Computed values

Ga-doped Pbcn HfO2 (18.8 cat.% Ga) with compensating O vacancies on 4.69% of O sites (unstressed, disorder represented by a single Hf26Ga6O61 quasirandom cell) was studied in r²SCAN+rVV10 (remark: not checked against measurements), where its shortest edge length of the pseudo-cubic unit cell equals 4.863 Å, its second-longest pseudocubic lattice parameter equals 5.156 Å and its largest of the three pseudocubic cell lengths equals 5.653 Å. dissociative ionization of gas-phase AsHBr2 by electron impact to give AsHBr⁺ + Br + 2e⁻ was studied in r²SCAN-D4//ωB97X-D3(BJ) (remark: not checked against measurements), where its thermochemical threshold Eth(0 K) equals 11.49 eV. An O atom (neighbours Ga at 1.80 Å (which has 3 O), Zn at 1.90 Å (4 O), In at 2.12 Å (5 O); 2.81 Å from the defect) at an O vacancy holding one H (charge +1; as H on metal; the missing O was bonded to 2 Ga and 1 Zn; nearest metals Ga at 1.8 Å, Ga at 1.9 Å, Zn at 2.6 Å, Zn at 3.0 Å and Zn at 3.2 Å) in low-density a-InGaZnO4 model with ρ = 5.24 g·cm⁻³ was studied in HSE06 ΔSCF on r²SCAN geometries (remark: not checked against measurements; a learned potential made the glass; without the cell's charged background, about 0.2 eV higher per unit of positive charge), where its EB(O 1s) − ⟨EB(O 1s, defect-free film)⟩ equals 0.20 eV. Within LAK on r²SCAN geometries, an In atom (bonded to 5 O; 3.52 Å from the defect) at an O vacancy (charge 0; the missing O was bonded to 3 In; nearest metals In at 1.7 Å, In at 1.9 Å, In at 2.6 Å, Ga at 3.4 Å and Ga at 3.5 Å) in amorphous InGaO_x (In/Ga = 1/1) (remark: such values missed their lab check, which had only other elements; a learned potential made the glass) is found to have a ¹¹⁵In NQCC (C_Q) of 338 MHz. A Ga atom (bonded to 4 O; 3.02 Å from the defect) at an O vacancy (charge 0; the missing O was bonded to 1 Ga and 2 Zn; nearest metals Zn at 1.3 Å, Ga at 1.8 Å, Zn at 2.8 Å, Ga at 3.0 Å and Zn at 3.1 Å) in amorphous GaZnO_x (Ga/Zn = 2/1) was studied in r²SCAN (remark: not checked against measurements; a learned potential made the glass; includes a lasting rearrangement of the glass; with the core hole its sign may differ), where its initial-state Ga 1s core-level binding energy shift relative to the Ga average in the defect-free film equals 0.53 eV and its Ga 1s BE shift (initial state only, same atom, defective minus pristine) equals 0.21 eV. Within PBEsol (partly with r²SCAN force constants) + T-matrix and Boltzmann transport, substitutional phosphorus on the zinc site in B4 ZnO (charge state +3, free-carrier scattering neglected, defect concentration 1 × 10²⁰ cm⁻³, directionally averaged) (remark: the same calculation in r2SCAN missed its lab check on dopants that give free carriers; the defect's scattering is probably a little low) is found to have a lattice thermal conductivity κL at room temperature including only the force-constant perturbation of the defect of 22.3 W/m·K. the bimolecular gas-phase exchange RhCl3 + BH3 → RhHCl2 + BH2Cl was studied in ωB97M-V//ωB97X-D3(BJ), where its κ_Eck at 100 °C for the highest TS along the path on the singlet PES equals 1, its κ_Eck at 200 °C for the highest TS along the path on the singlet PES equals 1, its κ_Eck at 300 °C for the highest TS along the path on the singlet PES equals 1 and its κ_Eck at 400 °C for the highest TS along the path on the singlet PES equals 1. Substitutional platinum on the cadmium site in cubic CdTe was studied in HSE06, where its closest platinum–tellurium distance, charge state +1 equals 2.63 Å and its Pt displacement from the ideal lattice site, charge state +1 equals 0.16 Å.